According to GGA-PBE, the O_{N} defect in wurtzite aluminum nitride (1 in 24) has an energy of substitution of 0.16 eV.
At the PBE+D3(BJ) level, the Ge_{P} defect in 2H-aluminum phosphide (1 in 18) (remark: doubtful: it includes the strain energy of another functional's geometry) shows an energy of substitution of 2.61 eV.
At the GGA-PBEsol level, the Cr_{Mn} defect (site 1 of 2) in triclinic Mn4MgO6 (P-1) (1 in 12) shows an energy of substitution of -0.25 eV.
According to GGA-PBE, the Mo_{Nb} defect in cubic NbTaNaKO6 (F-43m) (1 in 4) (remark: doubtful: it includes the strain energy of another functional's geometry) has an energy of substitution of 2.79 eV.
At the GGA-PBEsol level, Au substituting for Ag in Y2CoAgSb2 (R3m) (1 in 4) shows an energy of substitution of -0.76 eV.
According to MACE-MPA-0 (machine-learned potential), the Si_{P} defect (site 3 of 4) in monoclinic Nb2TaAsP2 (Cm) (1 in 12) has an energy of substitution of 1.17 eV.
At the WC level, the As_{N} defect (site 1 of 3) in trigonal Al5GaN6 (P31m) (1 in 18) (remark: doubtful: it includes the strain energy of another functional's geometry) shows an energy of substitution of 4.72 eV.
According to PET-OMat-S (machine-learned potential), the Ge_{Si} defect (site 3 of 4) in monoclinic PdPt3Si4 (Pm) (1 in 16) has an energy of substitution of 0.39 eV.
According to r²SCAN, Mg substituting for Bi (site 2 of 3) in a sheet of Bi3SbTe6 (1 in 6) has an energy of substitution of -0.67 eV.
At the PBE+D3 level, Mg substituting for Zn in ZnAl2O4 spinel (Fd-3m) (1 in 4) (remark: doubtful: it includes the strain energy of another functional's geometry) shows an energy of substitution of -2.37 eV.
At the GGA-PBE level, the B_{C} defect in Nb2SC MAX phase (P63/mmc) (1 in 8) (remark: doubtful: it includes the strain energy of another functional's geometry) shows an energy of substitution of -0.37 eV.
At the r2SCAN+rVV10 level, the Zn_{Ga} defect (next to 3 As and 1 P) in monoclinic Ga2In6PAs7 (Pm) (1 in 4) shows an energy of substitution of 0.78 eV.